Calculated properties

intermetallic SrRh [P6_3/mmc, hexagonal]; r2SCAN meta-GGA; interband ε2 (0.5 eV): 6.5; interband ε2 (0.75 eV): 12; interband ε2 (1 eV): 14; interband ε2 (1.25 eV): 14; interband ε2 (1.5 eV): 13; interband ε2 (2 eV): 6.9
Mn5SnO12 [C2/m]; r2SCAN+U+rVV10 shifted to the HSE06 gap; onset of direct absorption at 1 per μm: 3.27 eV; calculated onset above band gap: 0.24 eV; onset of direct absorption at 10 per μm: 3.51 eV; direct absorption at 589 nm: 0.00 per μm; efficiency of an ideal solar cell 0.5 μm thick by direct absorption: 2.3 %
Ti3VIr6 [P21/m]; r2SCAN meta-GGA; mean Bader basin volume (Ti): 8.7 Å³; mean Bader basin volume (V): 9.1 Å³; mean Bader basin volume (Ir): 18.3 Å³
ordered spinel Li2NiGe3O8; r2SCAN+U; site moments (Ni): 1.69 μB
intermetallic TiIr4Al3 [I4/mmm, tetragonal]; r2SCAN meta-GGA; wavelength (dip in reflectance): 480 nm; reflectance (dip in reflectance): 46 %
Cs2ZnS2 [Ibam]; r2SCAN+rVV10 shifted to the HSE06 gap; refractive index at long wavelengths: 2.01; electronic permittivity: 4.04; refractive index at 589 nm: 2.08; birefringence at long wavelengths: 0.075; birefringence at 589 nm: 0.086; Abbe number: 19
Zn2SiO4-II; r2SCAN meta-GGA; r2SCAN gap without the coupling: 3.40 eV; vs measured: Zn2SiO4 (willemite, R-3): band gap 5.4 eV
Bi6GeSe10 [R-3m, rhombohedral]; r2SCAN+rVV10; electron density of states mass: 0.22 m_e; effective density of conduction states at 300 K: 2.5e+18 per cm³; distance to the next conduction band: 0.01 eV; hole mass: 0.38 m_e; hole density of states mass: 0.35 m_e; effective density of valence states at 300 K: 5.1e+18 per cm³
intermetallic Sr2RhPdBi4 [Amm2, orthorhombic]; r2SCAN+rVV10; reflectance (450 nm): 41 %; reflectance (550 nm): 46 %; reflectance (633 nm): 52 %; reflectance (650 nm): 53 %
BaEuAu2As2 (barium europium gold arsenide) [P-3m1, trigonal]; r2SCAN+rVV10; formation energy: -1.07 eV per atom
RbTaSiS5 [P-1, triclinic]; HSE06 hybrid DFT; calculated least direct gap: 1.57 eV; calculated band gap with spin-orbit coupling: 1.55 eV; calculated least direct gap with spin-orbit coupling: 1.55 eV
GaTa2V2Se8 (gallium tantalum vanadium selenide) [Imm2, orthorhombic]; r2SCAN meta-GGA; bulk over shear modulus: 1.55; longitudinal sound speed: 4.06 km/s; transverse sound speed: 2.39 km/s; mean sound speed: 2.65 km/s; Debye temperature: 282 K; minimum lattice thermal conductivity: 0.63 W/(m K)